DFT-r2SCAN predicts that Co1 Ni9 Pt2 (space group P4/mmm, no. 123) (under uniaxial strain of -1.6% in the [100] direction) has an average volume per atom of 11.4 A^3/atom.

DFT-PBEsol gives Ge2 Hf1 Nb3 Si2 (space group Pm, no. 6) an average volume per atom of 16.2 A^3/atom.